Computed values

vdW-DF-cx run on trigonal rubidium indium scandium sulfide Rb₂InScS₄ (space group #164) finished: theoretical E_g = 1.95 eV
BEEF-vdW run on rock-salt cadmium oxide finished: theoretical E_g = 0.00 eV [experimental value: optical gap = 2.5 eV (direct)]